Simulation summary

hydroxylated rutile SnO2(110) with terminal OH at 4.7 nm⁻² and bridging OH at 4.7 nm⁻², reaction O-H* + SiMe3(NMe2) → O-SiMe3* + HNMe2 (first ligand exchange), 1.29 nm² cell; rev-vdW-DF2//r2SCAN+rVV10 (remark: r2SCAN+rVV10 missed its lab check on barriers; a barrierless path may exist; a higher saddle may lie on the way; a lower path may exist; sensitive to the slab's thickness; the saddle covers only a later part of the step; the saddle covers only part of the step); barrier for the back reaction of the adsorbed products 0.83 eV